Calculations on LaTa3O6 in P6_3/mcm with HSE06 yield a theoretical E_gap of 2.17 eV.
Calculations on LuTe2 in C2/m with r2SCAN yield a theoretical E_gap of 0.30 eV.